Computed values

Q: What does r²SCAN+rVV10 give for a full inhibitor layer of benzotriazole (bound by benzotriazole → C6H5N3*) on pristine Ru(0001) (surface cell area 1.57 nm², 1.9 molecules nm⁻²)?
A: The work function Φ is 3.74 eV.

Q: What does r²SCAN+rVV10 give for an inhibitor layer of chlorotrimethylsilane (bound by SiMe3Cl → SiC3H9* + Cl*) on bare Mo(110) (1.54 nm² cell, 0.7 molecules per nm²) (remark: its electronic state is in doubt)?
A: The work function Φ is 4.09 eV.